First-principles data

zinc-blende InAs, Ag-for-In substitution (AgIn)
functional: HSE06
remark: this charge state isn't settled
shortest Ag–As bond length, q = 0: 2.54 Å
silver displacement from the lattice site in the 0 charge state: 0.05 Å
shortest Ag–As bond length, q = -1: 2.54 Å
silver displacement from the lattice site in the -1 charge state: 0.03 Å